First-principles data

| crystal | theory | d(Sc–N) of the new bond in the first product [angstrom] | Mayer bond order between the newly bonded Sc and N atoms in the first product | Hirshfeld atomic charge of scandium in product 1 [e] | length of the new aluminum–chlorine bond in the second reaction product [angstrom] | Mayer bond order of the new Al-Cl bond in the second product | partial atomic charge of aluminum in the second product (Hirshfeld method) [e] |
|---|---|---|---|---|---|---|---|
| ligand-exchange reaction ScCl3 + Al(N(CH3)2)3 → Sc(N(CH3)2)Cl2 + Al(N(CH3)2)2Cl in the gas phase | ωB97X-D3(BJ) | 1.93 | 1.08 | 0.68 | 2.10 | 1.13 | 0.57 |